Computed values

According to HSE06, a pair made of a germanium vacancy defect and a tin-for-germanium substitution (Vac$_\text{Ge}$–Sn$_\text{Ge}$) in zinc-blende SiGe [#216] (an ordered alloy) (remark: Sn_Ge–v_Ge(-2) can rearrange into a lower defect; Sn_Ge(0) can rearrange into a lower defect; v_Ge(-2) can rearrange into a lower defect) has a binding energy (positive if they attract) (Sn_Ge(0) + v_Ge(-2) → Sn_Ge–v_Ge(-2)) of 0.27 eV.

According to r2SCAN+rVV10, the (001) surface of CsPO2S [P-1] (ending in S over Cs) has a surface energy of 0.20 J/m².

At the r2SCAN+rVV10 level, Ta$_{2}$NbSe$_{6}$ [#12] shows a layer thickness between outermost nuclei of 3.42 Å, a layer spacing in the crystal of 6.42 Å and a shortest contact between layers of 3.63 Å.

At the r²SCAN level, a (110) slab of cubic perovskite SrFeO$_{3}$ [#221] (outermost layer half a layer of O, subsurface SrFeO) shows a moment within spheres of topmost atoms (Fe) of 2.81 μB.

At the HSE06 level, a (110) slab of MgHg$_{2}$CdSe$_{4}$ [#121] (outermost layer Hg$_{2}$Se$_{2}$, subsurface MgCdSe$_{2}$, from the bulk band edges) shows an ionization potential of 6.34 eV.

According to r2SCAN with HSE06 band edges, a nitrogen antisite on the boron site (N$_\text{B}$) in c-BN (in the growth that favours it most) has a formation energy with Fermi level in mid gap of 9.05 eV.

At the HSE06 level, a bismuth antisite on the tin site (Bi$_\text{Sn}$) in BiSnBS$_{4}$ [#4] shows a transition level above valence band (+1/-1) of 1.54 eV and a transition level below conduction band (+1/-1) of 0.51 eV.

At the r2SCAN with HSE06 band edges level, a carbon antisite on the silicon site (C$_\text{Si}$) in Ho$_{2}$Si$_{4}$CN$_{6}$ [#14] (site 4e at 0.5 0.52 0.25) shows a zero phonon line (electron capture at charge +2) of 3.34 eV, a relaxation energy (electron capture at charge +2) of 2.62 eV, a mean phonon energy (electron capture at charge +2) of 34 meV, a lower bound on the Huang Rhys factor (electron capture at charge +2) of 77.5 and a classical barrier to nonradiative capture (electron capture at charge +2) of 0.05 eV.

According to r2SCAN with HSE06 band edges, an oxygen vacancy defect (Vac$_\text{O}$) in dolomite CaMg(CO$_{3}$)$_{2}$ [#148] (in the growth that favours it most) has a formation energy with Fermi level in mid gap of 2.48 eV.

At the r2SCAN with HSE06 band edges level, a fluorine self-interstitial (F$_\text{i}$) in Rb$_{2}$NaHoF$_{6}$ [#87] (in the growth that favours it most) shows a formation energy with Fermi level at valence band top (charge +1) of 0.64 eV, a formation energy with Fermi level at valence band top (charge 0) of 1.38 eV and a formation energy with Fermi level at valence band top (charge -1) of 3.97 eV.

At the HSE06 level, a nitrogen-for-tellurium substitution (N$_\text{Te}$) in Sr$_{2}$TeF$_{2}$ [#139] shows a transition level above valence band (+1/-1) of 2.00 eV and a transition level below conduction band (+1/-1) of 1.12 eV.

At the r²SCAN level, a (101) slab of chalcopyrite CuFeS$_{2}$ (outermost layer S, subsurface Fe, S and Fe, from the bulk band edges) shows an electron affinity of 5.69 eV.

According to r2SCAN with HSE06 band edges, a lithium-for-strontium substitution (Li$_\text{Sr}$) in Ba$_{2}$SrTeO$_{6}$ [#148] has an emission width at 300 K (electron capture at charge 0) of 0.72 eV.

At the r2SCAN+U level, the (010) surface of CrCl2 [Pnnm] (ending in Cl over Cr) shows a surface energy of 0.11 J/m².

According to r2SCAN on a learned potential's paths, migration of the zinc vacancy in BiZn$_{2}$O$_{2}$(PO$_{4}$) [#62] (ion charge: 2, path: the easiest that leads in all three directions) has a migration barrier in all three directions of 2.65 eV.

At the PBE0 level, Si on Y's site next to interstitial H in cubic Y2O3 [Ia-3] (remark: Si_Y–H_i(-2) has rearranged away from the named sites) shows a transition level above valence band (0/-2) of 5.27 eV.

According to r²SCAN, a pair made of a tin-for-gallium substitution and a fluorine-for-oxygen substitution (Sn$_\text{Ga}$–F$_\text{O}$) in beta-Ga$_{2}$O$_{3}$ has a binding energy (positive if they attract) (F_O(+1) + Sn_Ga(+1) → F_O–Sn_Ga(+2)) of -0.75 eV.

According to HSE06, the (001) surface of Ba2TbNbO6 [I4/m] (ending in TbNbO4 over O, from the bulk band edges) (remark: 4f levels left out) has an electron affinity of 1.59 eV.

According to r²SCAN, a (100) slab of TlAgSe [#62] (outermost layer half a layer of Tl, subsurface AgSe, AgSe and 2 Tl, from the bulk band edges) has an ionization potential of 4.13 eV.

According to r2SCAN+rVV10 with HSE06 band edges, interstitial H in NaLi2CuBr4 [I-42m] has a zero phonon line (electron capture at charge 0) of 2.25 eV, a relaxation energy (electron capture at charge 0) of 1.31 eV, a mean phonon energy (electron capture at charge 0) of 45 meV, a classical barrier to nonradiative capture (electron capture at charge 0) of 0.17 eV, an emission peak if radiative (electron capture at charge 0) of 0.95 eV and an emission width at 300 K (electron capture at charge 0) of 0.68 eV.

At the HSE06 level, a (001) slab of CsKMo$_{3}$O$_{10}$ [#2] (outermost layer O, subsurface Cs, from the bulk band edges) shows an ionization potential of 7.61 eV.

According to r²SCAN, a (11$\bar{1}$) slab of Zr(C$_{2}$O$_{4}$)(OH)$_{2}$ [#15] (outermost layer H, subsurface O) has an outer atoms move out from slab middle (H) of 0.04 Å.

According to r²SCAN, a (110) slab of NaYGeO$_{4}$ [#62] (outermost layer 2 O, subsurface GeO$_{2}$, from the bulk band edges) has an electron affinity of 2.41 eV.

According to r²SCAN, a dilute Rh solute in Au [Fm-3m] (remark: it replaces Au) has a heat of solution from its element of 0.38 eV, a heat of solution at saturation of 0.38 eV, a change of volume of -4.2 Å³ per solute atom and a strongest binding with a neighbouring vacancy of -0.18 eV.

At the HSE06 level, a pair made of a strontium-for-hafnium substitution and an aluminum-for-hafnium substitution (Sr$_\text{Hf}$–Al$_\text{Hf}$) in HfZrO$_{4}$ [#7] (an ordered alloy) shows a binding energy (positive if they attract) (Al_Hf(-1) + Sr_Hf(-2) → Al_Hf–Sr_Hf(-3)) of 0.12 eV.

At the r²SCAN level, a random alloy of Au0.746Al0.254 [Fm-3m] (remark: The cell didn't keep the structure that is given, since its atoms lie 0.47 Å (rms) from their sites, so its values are those of a distorted form) shows a volume of 17.3 Å³ per atom.

At the HSE06 level, a pair made of a magnesium-for-zirconium substitution and an aluminum-for-zirconium substitution (Mg$_\text{Zr}$–Al$_\text{Zr}$) in monoclinic ZrO$_{2}$ [#14] shows a binding energy (positive if they attract) (Al_Zr(-1) + Mg_Zr(-2) → Al_Zr–Mg_Zr(-3)) of -0.12 eV.

At the r2SCAN+rVV10 level, a (100) slab of InBi [#129] (outermost layer InBi, subsurface InBi) shows a tensile surface stress averaged over directions of 0.2 N/m.

According to r2SCAN+U, a (10$\bar{1}$) slab of CaNiH$_{3}$BP$_{2}$O$_{10}$ [#15] (outermost layer O (out of 3 O), subsurface PO, H, 2 O (out of 3 O) and O) has a theoretical gap at face of 3.35 eV.

At the r2SCAN+U level, a (001) slab of Sr$_{3}$ZnCoO$_{6}$ [#15] (outermost layer Sr, subsurface O, from the bulk band edges) shows an ionization potential of 4.20 eV.

According to r2SCAN+rVV10 with HSE06 band edges, a rubidium antisite on the actinium site (Rb$_\text{Ac}$) in Rb$_{3}$Ac$_{2}$BiS$_{6}$ [#12] (remark: further charges may be stable) has a unpaired electrons (charge 0) of 0.00, a unpaired electrons (charge -1) of 1 and a unpaired electrons (charge -2) of 0.00.

At the r²SCAN level, a (101) slab of UPb [#141] (outermost layer Pb, subsurface U) shows a tensile surface stress averaged over directions of 0.9 N/m.